{"compound": "SiO2 on the (001) surface of Si0.75Ge0.25 constrained in plane to the silicon lattice", "system": "Si dangling bond (backed by three Si) (charge -1; 0.5 Å into the Si0.75Ge0.25 from the interface; nearest its centre are Si at 0.0 Å, Si at 2.4 Å and Si at 2.4 Å) in a stack", "method": "PBEsol on HSE06 geometries", "remark": "atoms' shifts narrowly missed their lab check; one small model of the interface; the alloy is an ordered stand-in", "initial-state Si 2p binding-energy shift caused by the defect (one atom 0.0 Å from the defect's centre) [eV]": -0.96, "initial-state Si 2p binding-energy shift caused by the defect (one atom 2.4 Å from the defect's centre, the lower in value of 2 sorts there) [eV]": -0.53, "initial-state Si 2p binding-energy shift caused by the defect (mean over 2 atoms 2.4 Å from the defect's centre, the higher in value of 2 sorts there) [eV]": -0.45, "initial-state O 1s binding-energy shift caused by the defect (one atom 3.2 Å from the defect's centre) [eV]": -0.28, "initial-state O 1s binding-energy shift caused by the defect (one atom 3.3 Å from the defect's centre) [eV]": -0.47, "initial-state O 1s binding-energy shift caused by the defect (one atom 3.5 Å from the defect's centre) [eV]": -0.29}
{"compound": "SiO2 layer on the (001) surface of silicon", "system": "regular Si-Si bond with added 2 H (charge 0; 1.2 Å into the amorphous SiO2 from the interface; nearest its centre are Si at 1.2 Å, H at 1.3 Å and O at 1.5 Å) in a stack", "method": "PBEsol on HSE06 geometries", "remark": "atoms' shifts narrowly missed their lab check; one small model of the interface", "initial-state Si 2p binding-energy shift caused by the defect (one atom 3.2 Å from the defect's centre) [eV]": 0.03, "initial-state O 1s binding-energy shift caused by the defect (one atom 3.2 Å from the defect's centre) [eV]": -0.01, "initial-state Si 2p binding-energy shift caused by the defect (one atom 3.5 Å from the defect's centre) [eV]": -0.03, "initial-state O 1s binding-energy shift caused by the defect (one atom 3.5 Å from the defect's centre) [eV]": -0.15, "initial-state Si 2p binding-energy shift caused by the defect (one atom 3.7 Å from the defect's centre) [eV]": 0.08, "initial-state O 1s binding-energy shift caused by the defect (one atom 3.7 Å from the defect's centre) [eV]": 0.11}